First-principles data

r²SCAN on r²SCAN+rVV10 geometries gives a free-standing (011) film of 8 cation layers cut from non-polar orthorhombic (Pbcn) Hf0.5Zr0.5O2 (indexed on a 4.9 × 5.7 × 5.2 Å cell, Hf and Zr in alternate planes, with 2 H2O taken up on each face per 38 Å² cell) (remark: not checked against measurements) an energy of the crystal that it was cut from relative to the bulk monoclinic (P21/c) phase of 107.4 meV per cation.